Q: What does r2SCAN meta-GGA give for Hf2Ta3Ir [P63/mmc]?
A: The mean atoms-in-molecules (AIM) basin volume for Hf is 15.6 Å³, the mean atoms-in-molecules (AIM) basin volume for Ta is 19.1 Å³ and the mean atoms-in-molecules (AIM) basin volume for Ir is 25.3 Å³.

Task: estimate the r2SCAN meta-GGA result for monoclinic VTa6Ti2 [C2/m].
Answer: intraband plasma frequency 3.40 eV, rms band velocity at the Fermi level 2.37 ×10⁵ m/s, ρ_0λ product 11.3 ×10⁻¹⁶ Ω m², ħω_p,min 3.11 eV, largest intraband plasma frequency 3.78 eV and best-axis ρλ 9.84 ×10⁻¹⁶ Ω m²

Q: What does r2SCAN meta-GGA give for tetragonal Al2ZnY3 [P4/mmm]?
A: The colour parameter L* is 81, the color coordinate a* is 0.00, the colour coordinate b* is 1 and the CIELAB chroma C* is 1.

Task: estimate the r2SCAN meta-GGA result for cubic ZnIrY2 [Fm-3m].
Answer: compression modulus 101 GPa

Task: estimate the r2SCAN meta-GGA result for monoclinic Sn2Pd8Ti [C2/m].
Answer: colour parameter L* 84, color coordinate a* -1, colour coordinate b* 5 and CIELAB chroma C* 5

Q: What does HSE06 hybrid DFT give for tetragonal WYBa2O6 [P42/m]?
A: The calculated band gap is 0.8 eV.

Task: estimate the r²SCAN shifted to the HSE06 gap result for hexagonal Na3As [P63cm].
Answer: long-wavelength limit of the optical refractive index n_∞ 2.75, high-frequency relative permittivity 7.54, refractive index at a wavelength of 589 nm 3.10, Δn (long-wavelength limit) 0.026, optical birefringence at 589 nm 0.182 and threshold energy for direct absorption of 1 per micrometer 0.79 eV

Task: estimate the r²SCAN+rVV10 result for tetragonal Hg6TlSe4Br5 [I4/m].
Answer: mean atoms-in-molecules (AIM) basin volume for Tl 33.0 Å³, mean atoms-in-molecules (AIM) basin volume for Hg 24.1 Å³, mean atoms-in-molecules (AIM) basin volume for Se 28.1 Å³ and mean atoms-in-molecules (AIM) basin volume for Br 34.3 Å³

Task: estimate the r²SCAN with spin–orbit coupling result for RbNaLaBr5 [C2/c].
Answer: valence-band spin splitting 0.00 meV, k-linear spin-splitting coefficient of the valence band 0.00 eV Å, conduction-band spin splitting 0.00 meV and conduction-band spin-splitting coefficient α 0.00 eV Å

Q: What does r²SCAN+rVV10 give for Sr3Ir2Sb3 [Cmcm]?
A: The shortest Ir–Sb distance is 2.63 Å, the shortest Sr–Sb distance is 3.26 Å and the shortest Sr–Ir distance is 3.32 Å.

Task: estimate the r²SCAN+rVV10 result for HfGeSe3 [Pnma].
Answer: E_hull 14 meV/atom, cohesive energy of the solid 4.78 eV per atom, mass density 6.24 g/cm3 and formation enthalpy with spin-orbit coupling -1.008 eV per atom

Task: estimate the HSE06 hybrid DFT result for triclinic C14H12N4O4 [P-1].
Answer: calculated E_g^dir 2.55 eV and calculated electronic band gap E_g with SOC included 2.48 eV